According to HSE06 on r2SCAN+rVV10 geometries, a freestanding (011)-oriented HfO2 thin film 8 cation layers thick, cut from the ferroelectric orthorhombic Pca2_1 phase (c-axis polarization, per 37 Å² cell: 1 extra NH2⁻ on the positive side, 1 extra H⁺ on the negative side) (remark: not checked against measurements; the bare film is only metastable) has a reaction energy ΔE per +/− charge pair deposited on the surfaces of the adsorbate-free slab, with NH3 as reactant (negative if downhill) of -2.133 eV.
According to PBEsol on r2SCAN+rVV10 geometries, a substrate-free ZrO2 film 5 cation layers thick, cut parallel to the (111) plane of the non-polar Pbcn crystal (reference cell for hkl: 5.0 × 5.6 × 5.2 Å, adsorbate loading per face: 4 H2O per 48 Å²) (remark: the same calculation in r2SCAN+rVV10 missed its lab check; the Pbcn crystal isn't quite a minimum; the bare film is only metastable) has a ΔE_ads per H2O vs. the bare slab (exothermic if negative) of -1.219 eV.